Crystal  Case  Functional  Remark  Result
MnP-type NiSi with As substituted on Si sites at the (111) twin boundary  one solute atom per 1.14 nm²  DFT (r2SCAN)  not checked against measurements  segregation energy from a substitutional site in bulk NiSi (negative if bound) (most stable site) -0.31 eV
Si substituting for Ni at the coincidence interface of Pnma NiSi(010) with Ta-terminated WC-type TaN(0001)  substituting on the most open Ni site, one antisite atom per 1.42 nm², matched at 5:19 surface cells, rotated by 7.4°, TaN strained by 3.5% and -3%  DFT (r2SCAN)  not checked against measurements; an idealized interface, with no sites tried inside the TaN  segregation energy from a substitutional site in bulk NiSi (negative if bound) -2.05 eV
S substituting for Si at the coincidence interface of Pnma NiSi(010) with two sheets of graphene  one solute atom per 1.13 nm², matched at 4:21 surface cells, rotated by 12.6°, graphene strained by 2.4% and 1%  rev-vdW-DF2  not checked against measurements; an idealized interface, with no sites tried inside the graphene  segregation energy from a substitutional site in bulk NiSi (negative if bound) (most stable site) -1.80 eV